When Cs8AmO6 (space group R-3) is calculated with r2SCAN+rVV10 shifted to the HSE06 gap, the calculated absorption onset energy minus bandgap is 0.15 eV, the direct absorption onset at α = 10 μm⁻¹ is 3.47 eV, the direct-transition absorption coefficient α(589 nm) is 1.9 per μm and the ideal solar cell efficiency for a 0.5 μm thick absorber with direct absorption only is 22.4 %.